initially clean Cu2O(111) with 9.7 adsorbed HBr molecules per nm², 1.24 nm² cell by r2SCAN+rVV10 (remark: a rebuilt layer, which a real surface needn't reach; from a provisional projection) -> mean ICOHP of the intact back bonds to Cu, O before the modification (surface Cu bonded to 1 Br of the added atoms) -1.43 eV, mean ICOHP of the intact back bonds to Cu, O after the modification (surface Cu bonded to 1 Br of the added atoms) -1.38 eV